tetragonal Ag₂FBr in P4/nmm, tetragonal | DFT (PBE) | mean distance from the F site to its 6 nearest neighbours: 2.648 Å